{"compound": "BeBr2", "space_group": "C2/c", "system": "Sb substituting for Be, 1 in 10", "method": "HSE06@PBE", "calculated largest spacing between adjacent energy levels near the Fermi level [eV]": 2.007, "calculated highest occupied to lowest unoccupied eigenvalue gap [eV]": 1.753, "total spin magnetic moment of the cell [Bohr magnetons]": 1, "largest local magnetic moment (spin contribution) [Bohr magnetons]": 0.313}
{"compound": "ordered Mg₀.₅Zn₀.₅Se", "space_group": "No. 160", "method": "MACE-MPA-0 (machine-learned potential)", "formation energy from the elements [eV atom⁻¹]": -0.98}
{"compound": "ordered Hf₀.₅Zr₀.₅O₂", "space_group": "No. 88", "system": "neutral oxygen monovacancy, 24-atom cell", "method": "r²SCAN", "displacement d_max of the most displaced host atom [Å]": 0.235}
{"compound": "hafnium cobalt nickel silicide (Hf₃CoNiSi₃)", "space_group": "No. 36", "method": "r²SCAN+rVV10", "calculated electronic band gap [eV]": 0.00}
{"compound": "RhNiAs", "space_group": "P4/nmm", "system": "neutral As-on-Ni antisite, 24-atom cell", "method": "GGA-PBEsol", "electronic DOS in a window of about ±0.4 eV centered on the Fermi energy [states/eV per atom]": 0.389}
{"compound": "ordered MoS₀.₅Se₁.₅", "space_group": "No. 156", "system": "substitutional antimony impurity at the selenium site (site 3 of 3), 1 in 12", "method": "HSE", "calculated largest spacing between adjacent energy levels near the Fermi level [eV]": 0.658, "calculated highest occupied to lowest unoccupied eigenvalue gap [eV]": 0.000}
{"compound": "15R-ZnS", "space_group": "R3m", "system": "(11-20) surface, 5.8 Å film", "expt.": "bulk ZnS (sphalerite, F-43m): band gap 3.6 eV (at Γ)", "method": "GGA-PBE", "calculated electronic band gap [eV]": 2.59}
{"compound": "ordered InP₀.₈As₀.₂(100) surface", "space_group": "No. 44", "system": "6.4 Å film", "method": "GGA-PBE", "mean distance to the closest neighbouring atom [Å]": 2.571, "slab thickness between the outermost nuclei [Å]": 4.882, "minimum atomic pair distance r_min [Å]": 2.542}
{"compound": "GeSiCSn(112̄0) surface", "space_group": "No. 156", "system": "7.4 Å film", "method": "PET-OMat-S (machine-learned potential)", "surface energy [J m-2]": 0.79}
{"compound": "cubic strontium titanate", "space_group": "No. 221", "system": "substitutional iron impurity at the titanium site, 1 in 8", "expt.": "undoped SrTiO3 (cubic perovskite, Pm-3m): band gap 3.2 eV", "method": "HSE", "remark": "doubtful", "calculated largest spacing between adjacent energy levels near the Fermi level [eV]": 1.493}
{"compound": "ordered AlSe₀.₇₅S₀.₂₅", "space_group": "No. 156", "system": "substitutional cadmium impurity at the aluminum site (site 2 of 4), 1 in 16", "method": "PET-OMat-S+D3(BJ) (machine-learned potential)", "substitution energy E_sub [eV]": 1.02}
{"compound": "MgCd4STe4", "space_group": "Cm", "system": "(010) surface, 9.1 Å film", "method": "r²SCAN", "mean distance to the closest neighbouring atom [Å]": 2.667, "slab thickness between the outermost nuclei [Å]": 7.443, "minimum atomic pair distance r_min [Å]": 2.483}
{"compound": "Zr2ScN3", "space_group": "Immm", "method": "PET-OMat-S (machine-learned potential)", "modulus of rigidity (Hill average) [GPa]": 150.1, "Hill-averaged Young's modulus [GPa]": 367.5, "highest phonon frequency at q = 0 for the cell used in the calculation [cm^-1]": 506.2, "energy of mixing ΔE_mix (reference states: ZrN and ScN, both in space group Fm3̄m) [meV atom⁻¹]": -34.16, "ν_H": 0.225, "aggregate compressional wave velocity V_P [km/s]": 8.216}
{"compound": "TiNbSi4", "space_group": "Amm2", "method": "r²SCAN", "volume [A^3/atom]": 14.5}
{"compound": "GeBiSbTe₄", "space_group": "No. 160", "method": "DFT-LDA", "volume [A^3/atom]": 30.4}
{"compound": "Ru-Cu-Al compound RuCuAl₄", "space_group": "No. 166", "system": "(112̄0) face, 6.2 Å film", "method": "r²SCAN", "work function φ [eV]": 4.39}
{"compound": "InGa₄P₃As₂", "space_group": "No. 160", "method": "MACE-MPA-0 (machine-learned potential)", "volume [A^3/atom]": 23.1}
{"compound": "3C-silicon carbide(110) surface", "system": "6.2 Å film, hydrogen-capped", "method": "rSCAN", "ionization potential (IP) [eV]": 5.42}
{"compound": "Si₂CGe", "space_group": "No. 156", "system": "substitutional phosphorus impurity at the carbon site, 1 in 9", "method": "GGA-PBEsol", "cell length a [Å]": 3.489, "unit cell dimension c [Å]": 5.945, "doped-site bond distance d_avg, averaged over the 4 nearest neighbours [Å]": 2.368, "atomic volume change ΔΩ/Ω_0 [%]": 3.819}
{"compound": "MoSeTe", "space_group": "No. 164", "system": "freestanding sheet, 2 layers", "method": "PBE+D3(BJ)", "mean distance to the closest neighbouring atom [Å]": 2.599, "thickness excluding van der Waals radii [Å]": 10.27, "average spacing between neighboring layers [Å]": 6.849}
{"compound": "L10 PtPd(101) surface", "system": "13.5 Å film", "method": "GGA-PBE", "electronic DOS in a window of about ±0.2 eV centered on the Fermi energy [states/eV per atom]": 1.878}
{"compound": "chalcopyrite silver indium sulfide(110) surface", "space_group": "No. 122", "system": "4.1 Å film", "method": "HSE06@PBE", "ionization potential (IP) [eV]": 6.80}
{"compound": "GeSn₂N₄", "space_group": "No. 11", "method": "HSE", "calculated electronic band gap [eV]": 1.89}
{"compound": "YInN2", "space_group": "P4/mmm", "system": "(110) surface, 9.5 Å film", "method": "RPBE", "remark": "doubtful: it includes the strain energy of another functional's geometry", "surface energy [J m-2]": 0.58}